Formula  Case  Method  Remark  Result
clean Si(100) surface in the p(2×2) buckled-dimer reconstruction  etch step (*Si)2(*SiBr)SiBr → (*Si)2SiBr2 + *Si (Br moving from its neighbour; once the site has reacted with 1 Br2), simulation cell with a 1.18 nm² cross-section parallel to the surface  rev-vdW-DF2//r²SCAN+rVV10  not checked against measurements; other bonds change too; the product isn't quite the equation's  reaction energy 0.35 eV
surface reaction MoOF4_ads → MoOF3_ads + F_ads on single-crystal Mo(110)  -  rev-vdW-DF2  this method puts whole depositions too far uphill  reaction energy (each species adsorbed separately) -0.59 eV
a-HfO2 slab with 6.7 surface OH per nm²  reaction Hf(NMe2)4 → HfC8H24N4(H)* (in which the surface's O-H bond parts, with what it took from the surface in brackets; Hf(NMe2)4 = tetrakis(dimethylamido)hafnium) at a full inhibitor layer of butylamine (bound by BuNH2 + OH* → C4H10N* + H2O; 4.2 per nm²), cell footprint 1.19 nm²  r²SCAN+rVV10  not checked against measurements; a product has no bond to the surface, and might desorb; one patch of a glass that a learned potential made  reaction energy (from the separated reactants to the adsorbed products) 0.15 eV
otherwise H-covered GaN(0001)  reaction Al(CH3)3(g) + NH2* → NH(Al(CH3)2)* + CH4(g) (exchange with a surface group; the two bonds swap partners) at a surface Ga atom, H on three top atoms in four, a neighbouring Ga bears H, 1.05 nm² cell  ωB97M-V//r²SCAN+rVV10  not checked against measurements; other bonds change too; the surface rearranged as it relaxed  reaction energy (from the separated reactants to the separated products) -1.89 eV; reaction energy (from the separated reactants to the adsorbed products, before desorption) -2.03 eV; desorption energy of the gaseous product 0.13 eV
surface reaction SiH4_ads → SiH3_ads + H_ads on single-crystal Ru(10-11)  -  RPBE//rev-vdW-DF2  not checked against measurements  reaction energy (each species adsorbed separately) -0.90 eV
amorphous organosilicate dielectric (SiCOH) averaging 0.67 methyl groups per silicon atom (simulated as Si27C18O45H54)  reaction Si-O + H2S → Si-SH + H-O of one molecule with one Si-O bond, attack at the Si of one SiO3C1 unit, 1.63 Å bond picked for low saddle-point energy, leaving O shared by 2 Si with a bridging angle of 140°  PBE0-D3(BJ) on r²SCAN+rVV10 geometries  the same calculation in r2SCAN+rVV10 missed its lab check on reaction energies; the glass is a bond-switching model  reaction energy (from the free gas and the empty glass, negative if favourable) 0.12 eV
the reaction SiCH3* → CH3* + Si* on Cu(111)  -  r²SCAN+rVV10//rev-vdW-DF2  not checked against measurements  reaction energy (each species adsorbed separately) 1.07 eV
a-Ta2O5 slab with 4.7 surface OH per nm²  reaction [C5H7O2]* + MoCl5 → Cl* + [C5H7O2]MoCl4* at a full inhibitor layer of acetylacetone (enol) (bound by Hacac + OH* → C5H7O2* + H2O; 3.1 per nm²), cell footprint 1.27 nm²  r²SCAN+rVV10  not checked against measurements; in the adsorbed product the ligand only bridges to the surface; one patch of a glass that a learned potential made; the slab has a lower form  reaction energy (from the separated reactants to the adsorbed products) -0.57 eV
surface reaction SiH3N(C(CH3)(NCH(CH3)2))(CH(CH3)2)(ads) → SiH2N(C(CH3)(NCH(CH3)2))(CH(CH3)2)(ads) + H(ads) on NiSi2(111) (Si termination)  -  optB88-vdW//rev-vdW-DF2  not checked against measurements  reaction energy (each species adsorbed separately) -1.01 eV
CH2-bridged OSG (SiCOH) with CH2 at 25% of the bridging sites (modeled as Si32C16O48H32)  reaction Si-C + HCl → Si-Cl + H-C of one molecule with one Si-C bond, at a typical Si–C linkage of 1.84 Å, target Si bonded to 3 O and 1 C, leaving C to 2 H and 2 Si, with Si–C–X angles of 105°, 106° and 132°  PBE0-D3(BJ) on r²SCAN+rVV10 geometries  the same calculation in r2SCAN+rVV10 missed its lab check on reaction energies; the glass is a bond-switching model  reaction energy (from the free gas and the empty glass, negative if favourable) 0.50 eV
elementary step SiCl2SiCl3* → SiCl3* + SiCl2* on CoSi2(110) with mixed Co/Si termination  -  r²SCAN+rVV10//rev-vdW-DF2  not checked against measurements  reaction energy (each species adsorbed separately) -0.51 eV
the reaction Cu(Cp)* + H* → Cu* + CpH* on Al-terminated θ-CuAl2(001)  -  r²SCAN+rVV10//rev-vdW-DF2  this method puts whole depositions too far uphill; the surface itself rearranges  reaction energy (each species adsorbed separately) -0.49 eV
the reaction SiH2F* → SiH2* + F* on Si-terminated MnP-type RhSi(011) (axes b < a < c)  -  optB88-vdW//rev-vdW-DF2  not checked against measurements  reaction energy (each species adsorbed separately) -0.27 eV
otherwise H-terminated Si(001)-(2×1)  reaction BCl3(g) → BCl2* + Cl* (dissociative adsorption) at the two atoms of one dimer (bare Ge and bare Ge), cell cross-section 2.36 nm² parallel to the surface  r²SCAN+rVV10  not checked against measurements  reaction energy (from the separated reactants to the product) -1.63 eV
Al(C2H5)3F* dissociation to Al(C2H5)2F* + C2H5* on Al3Ta(110)-Al  -  RPBE//rev-vdW-DF2  this method puts whole depositions too far uphill  reaction energy (each species adsorbed separately) -0.26 eV
bare W(110)  reaction HfCp(NMe2)3 → Hf(C5H5)(NMe2)2* + NMe2* (HfCp(NMe2)3 = (cyclopentadienyl)tris(dimethylamido)hafnium), 1.13 nm² cell  optB88-vdW//r²SCAN+rVV10  not checked against measurements  reaction energy (from the separated reactants to the adsorbed products, with the surface annealed) -3.53 eV